Computed values

BGaO4Sr in Pccn by DFT-r2SCAN -> net magnetization 0.00 μB per atom
Rb2Cd2O3 in P21/c by r2SCAN+rVV10 -> enthalpy of formation -1.30 eV atom⁻¹